LAK on r2SCAN geometries run on low-density a-InGaZnO4 (ρ = 5.53 g/cm³), O atom (bonded to 1 Ga and 3 Zn; 3.72 Å from the defect) at an O vacancy holding two H (charge +2; as one H on metal and a hydroxyl; the missing O was bonded to 1 In and 2 Ga; nearest metals Ga at 1.7 Å, In at 2.2 Å, Ga at 2.5 Å, Zn at 3.0 Å and Ga at 3.5 Å) (remark: such values missed their lab check; a learned potential made the glass) finished: quadrupole coupling C_Q of ¹⁷O = -1.13 MHz
DFT-r2SCAN run on In-Ga-Zn oxide (amorphous, 1:4:1 metal atomic ratio), O atom (bonded to 2 In and 2 Ga; 3.58 Å from the defect) at an O vacancy holding two H (charge +2; as one H on metal and a hydroxyl; the missing O was bonded to 1 In and 2 Ga; nearest metals Ga at 1.6 Å, Ga at 2.0 Å, In at 2.6 Å, Ga at 3.2 Å and Ga at 3.3 Å) (remark: such values missed their lab check; a learned potential made the glass) finished: quadrupole coupling C_Q of ¹⁷O = 1.62 MHz, field-gradient asymmetry η = 0.82
LAK on r2SCAN geometries run on amorphous In-Zn oxide (In:Zn = 1:3), O atom (neighbours Zn at 1.98 Å (which has 3 O), Zn at 1.98 Å (4 O), Zn at 2.00 Å (4 O), In at 2.13 Å (6 O); 3.24 Å from the defect) at interstitial H (charge -1; as H on metal; nearest metals Zn at 1.6 Å, Zn at 1.7 Å, Zn at 2.6 Å, Zn at 2.6 Å and Zn at 2.8 Å) (remark: such values missed their lab check; a learned potential made the glass; usually not the lowest form at this charge; includes a lasting rearrangement of the glass) finished: quadrupole coupling C_Q of ¹⁷O = -1.35 MHz, field-gradient asymmetry η = 0.79
LAK on r2SCAN geometries run on In-Ga-Zn oxide (amorphous, 2:1:3 metal atomic ratio), O atom (neighbours Zn at 1.94 Å (which has 4 O), Zn at 2.02 Å (4 O), In at 2.05 Å (5 O); 2.37 Å from the defect) at interstitial H (charge -1; as H on metal; nearest metals Zn at 1.6 Å, Zn at 1.9 Å, Zn at 2.1 Å, Zn at 2.3 Å and Zn at 3.0 Å) (remark: such values missed their lab check; a learned potential made the glass; usually not the lowest form at this charge) finished: quadrupole coupling C_Q of ¹⁷O = 3.57 MHz, field-gradient asymmetry η = 0.10
DFT-r2SCAN run on In-Ga-Zn oxide (amorphous, 1:1:4 metal atomic ratio), O atom (bonded to 2 In and 2 Zn at 1.96 to 2.19 Å), melt-quench model no. 3, without defects (remark: such values missed their lab check; a learned potential made the glass) finished: quadrupole coupling C_Q of ¹⁷O = -2.52 MHz, field-gradient asymmetry η = 0.53
HSE06 on r2SCAN geometries run on In-Ga-Zn oxide (amorphous, 2:2:1 metal atomic ratio), O atom (bonded to 2 In and 1 Ga; 3.54 Å from the defect) at interstitial H (charge -1; as H on metal; nearest metals Ga at 1.6 Å, In at 2.7 Å, Zn at 2.8 Å, In at 3.1 Å and Ga at 3.5 Å) (remark: such values missed their lab check; a learned potential made the glass; usually not the lowest form at this charge; includes a lasting rearrangement of the glass) finished: quadrupole coupling C_Q of ¹⁷O = 5.11 MHz
DFT-r2SCAN run on In-Ga-Zn oxide (amorphous, 1:2:1 metal atomic ratio), O atom (bonded to 2 Ga and 1 Zn; 2.77 Å from the defect) at an O vacancy (charge 0; the missing O was bonded to 1 In, 2 Ga and 1 Zn; nearest metals Ga at 1.6 Å, In at 1.6 Å, Zn at 1.9 Å, Ga at 3.2 Å and Ga at 3.2 Å) (remark: such values missed their lab check; a learned potential made the glass; includes a lasting rearrangement of the glass) finished: quadrupole coupling C_Q of ¹⁷O = 5.03 MHz, field-gradient asymmetry η = 0.32
LAK on r2SCAN geometries run on amorphous In-Ga oxide (In:Ga = 1:1), O atom (bonded to 1 In and 2 Ga; 3.89 Å from the defect) at interstitial H (charge -1; as a hydroxyl; nearest metals In at 2.6 Å, In at 2.7 Å, Ga at 2.8 Å, In at 2.8 Å and In at 3.0 Å) (remark: such values missed their lab check; a learned potential made the glass; the structure isn't a minimum in HSE06; metals trap two of the electrons, and in HSE06 such forms are almost never as stable as charge +1; includes a lasting rearrangement of the glass) finished: quadrupole coupling C_Q of ¹⁷O = 4.59 MHz
LAK on r2SCAN geometries run on In-Zn-O in the amorphous phase (In:Zn at. ratio 2:1), O atom (bonded to 3 In and 1 Zn; 3.76 Å from the defect) at an O vacancy (charge +2; the missing O was bonded to 3 In and 1 Zn; nearest metals In at 2.1 Å, In at 2.2 Å, Zn at 2.3 Å, In at 2.7 Å and Zn at 3.2 Å) (remark: such values missed their lab check; a learned potential made the glass; includes a lasting rearrangement of the glass; the sign means little, as η is near 1) finished: quadrupole coupling C_Q of ¹⁷O = 2.02 MHz
DFT-r2SCAN run on In-Ga-Zn oxide (amorphous, 4:2:3 metal atomic ratio), O atom (bonded to 1 In, 1 Ga and 1 Zn; 3.67 Å from the defect) at interstitial H (charge -1; as a hydroxyl; nearest metals Zn at 2.6 Å, In at 2.6 Å, In at 2.7 Å, Ga at 2.8 Å and Ga at 3.1 Å) (remark: such values missed their lab check; a learned potential made the glass; it may ionize in a larger cell; metals trap two of the electrons, and in HSE06 such forms are almost never as stable as charge +1) finished: quadrupole coupling C_Q of ¹⁷O = 5.50 MHz, field-gradient asymmetry η = 0.28
LAK on r2SCAN geometries run on In-Ga-O in the amorphous phase (In:Ga at. ratio 3:1), O atom (neighbours Ga at 1.88 Å (which has 5 O), In at 2.13 Å (4 O), In at 2.15 Å (7 O); 3.18 Å from the defect) at interstitial H (charge -1; as H on metal; nearest metals In at 1.8 Å, In at 2.0 Å, Ga at 3.3 Å, Ga at 3.4 Å and Ga at 3.5 Å) (remark: such values missed their lab check; a learned potential made the glass; usually not the lowest form at this charge; includes a lasting rearrangement of the glass) finished: quadrupole coupling C_Q of ¹⁷O = 4.67 MHz, field-gradient asymmetry η = 0.27
r2SCAN with semicore states run on amorphous In-Ga-Zn oxide (In:Ga:Zn = 4:1:1), O atom (bonded to 3 In and 1 Zn at 1.90 to 2.38 Å), defect-free, quenched sample 4 (remark: such values missed their lab check; a learned potential made the glass) finished: quadrupole coupling C_Q of ¹⁷O = -2.90 MHz
HSE06 on r2SCAN geometries run on am-Ga2O3, O atom (bonded to 3 Ga; 2.61 Å from the defect) at interstitial H (charge -1; as H on metal; nearest metals Ga at 1.6 Å, Ga at 2.0 Å, Ga at 2.7 Å, Ga at 2.8 Å and Ga at 3.2 Å) (remark: such values missed their lab check; a learned potential made the glass; usually not the lowest form at this charge) finished: quadrupole coupling C_Q of ¹⁷O = 7.20 MHz
DFT-r2SCAN run on In-Ga-Zn oxide (amorphous, 1:3:2 metal atomic ratio), O atom (bonded to 4 Zn; 2.37 Å from the defect) at an O vacancy holding one H (charge -1; as H on metal; the missing O was bonded to 1 In, 1 Ga and 2 Zn; nearest metals Zn at 1.4 Å, Ga at 1.6 Å, Zn at 2.3 Å, In at 2.4 Å and Ga at 3.4 Å) (remark: such values missed their lab check; a learned potential made the glass; it may ionize in a larger cell; metals trap two of the electrons, and in HSE06 such forms are almost never as stable as charge +1; the sign means little, as η is near 1) finished: quadrupole coupling C_Q of ¹⁷O = 2.89 MHz, field-gradient asymmetry η = 0.99
HSE06 on r2SCAN geometries run on Ga-Zn-O in the amorphous phase (Ga:Zn at. ratio 5:1), O atom (bonded to 1 Ga and 2 Zn; 2.69 Å from the defect) at an O vacancy holding one H (charge -1; as H on metal; the missing O was bonded to 3 Ga; nearest metals Ga at 1.5 Å, Ga at 1.7 Å, Ga at 2.1 Å, Ga at 3.2 Å and Ga at 3.4 Å) (remark: such values missed their lab check; a learned potential made the glass; metals trap two of the electrons, and in HSE06 such forms are almost never as stable as charge +1) finished: quadrupole coupling C_Q of ¹⁷O = 4.88 MHz
DFT-r2SCAN run on In-Ga-Zn oxide (amorphous, 1:1:2 metal atomic ratio), O atom (bonded to 1 In and 3 Zn; 2.98 Å from the defect) at an O vacancy (charge 0; the missing O was bonded to 2 Ga and 1 Zn; nearest metals Ga at 1.4 Å, Ga at 1.4 Å, Zn at 2.1 Å, In at 3.1 Å and Zn at 3.2 Å) (remark: such values missed their lab check; a learned potential made the glass) finished: quadrupole coupling C_Q of ¹⁷O = 2.62 MHz, field-gradient asymmetry η = 0.67
LAK on r2SCAN geometries run on amorphous In-Ga-Zn oxide (In:Ga:Zn = 3:1:2), O atom (bonded to 3 In and 1 Ga at 1.98 to 2.17 Å), defect-free, quenched sample 4 (remark: such values missed their lab check; a learned potential made the glass) finished: quadrupole coupling C_Q of ¹⁷O = 1.86 MHz
DFT-r2SCAN run on amorphous In-Ga-Zn oxide (In:Ga:Zn = 3:1:1), O atom (bonded to 4 In at 2.13 to 2.30 Å), defect-free, quenched sample 4 (remark: such values missed their lab check; a learned potential made the glass) finished: quadrupole coupling C_Q of ¹⁷O = 2.08 MHz, field-gradient asymmetry η = 0.77
DFT-r2SCAN run on In-Ga-Zn oxide (amorphous, 10:1:1 metal atomic ratio), O atom (bonded to 3 In and 1 Zn; 3.96 Å from the defect) at interstitial H (charge +1; as a hydroxyl; nearest metals In at 2.5 Å, In at 2.6 Å, In at 2.6 Å, In at 2.9 Å and In at 3.1 Å) (remark: such values missed their lab check; a learned potential made the glass) finished: quadrupole coupling C_Q of ¹⁷O = -1.35 MHz, field-gradient asymmetry η = 0.66
LAK on r2SCAN geometries run on In-Zn-O in the amorphous phase (In:Zn at. ratio 1:1), O atom (bonded to 2 In and 1 Zn; 2.74 Å from the defect) at an O vacancy holding two H (charge 0; as two H on metals; the missing O was bonded to 4 In; nearest metals In at 2.1 Å, In at 2.1 Å, In at 2.3 Å, In at 2.5 Å and In at 3.5 Å) (remark: such values missed their lab check; a learned potential made the glass; includes a lasting rearrangement of the glass) finished: quadrupole coupling C_Q of ¹⁷O = 4.95 MHz
DFT-r2SCAN run on In-Ga-O in the amorphous phase (In:Ga at. ratio 2:1), O atom (bonded to 2 In and 1 Ga; 2.90 Å from the defect) at an O vacancy holding one H (charge +1; as H on metal; the missing O was bonded to 2 In and 1 Ga; nearest metals In at 1.9 Å, In at 2.1 Å, Ga at 2.6 Å, Ga at 3.1 Å and Ga at 3.3 Å) (remark: such values missed their lab check; a learned potential made the glass) finished: quadrupole coupling C_Q of ¹⁷O = 5.23 MHz, field-gradient asymmetry η = 0.20
r2SCAN with semicore states run on In-Ga-Zn oxide (amorphous, 2:1:1 metal atomic ratio), O atom (bonded to 1 In, 1 Ga and 1 Zn at 1.85 to 2.23 Å), melt-quench model no. 5, without defects (remark: such values missed their lab check; a learned potential made the glass) finished: quadrupole coupling C_Q of ¹⁷O = 3.51 MHz
DFT-r2SCAN run on In-Zn-O in the amorphous phase (In:Zn at. ratio 1:5), O atom (bonded to 4 Zn; 2.97 Å from the defect) at an O vacancy holding one H (charge -1; as H on metal; the missing O was bonded to 4 Zn; nearest metals Zn at 1.8 Å, Zn at 1.9 Å, Zn at 2.4 Å, Zn at 2.6 Å and Zn at 3.2 Å) (remark: such values missed their lab check; a learned potential made the glass; it may ionize in a larger cell; metals trap two of the electrons, and in HSE06 such forms are almost never as stable as charge +1; the sign means little, as η is near 1) finished: quadrupole coupling C_Q of ¹⁷O = 2.14 MHz, field-gradient asymmetry η = 0.96
HSE06 on r2SCAN geometries run on In-Ga-Zn oxide (amorphous, 2:1:2 metal atomic ratio), O atom (bonded to 3 In and 1 Zn at 1.93 to 2.41 Å), melt-quench model no. 2, without defects (remark: such values missed their lab check; a learned potential made the glass) finished: quadrupole coupling C_Q of ¹⁷O = 3.93 MHz